DFT results

crystal  symmetry  system  method  remark  result
ordered In0.6Ga0.4Sb  #8  neutral Ga self-interstitial, 30-atom supercell, elemental reference states  SOGGA  doubtful: it includes the strain energy of another functional's geometry  E_form 1.04 eV
FeMn6Pd  #25  -  PBEsol+DMFT  -  maximum dynamically screened moment of a d shell in the paramagnetic state 0.691 Bohr magnetons; largest instantaneous d-shell magnetic moment 2.203 Bohr magnetons; quasiparticle mass enhancement 1.726
MgZn2Te3  I-4m2  (100) surface, 4.4 Å film  r²SCAN  -  surface energy per unit area 0.28 J/m2
Ca5Mg  #187  (11-20)-oriented surface, film thickness 7.6 Å  HSE06  -  WF 2.68 eV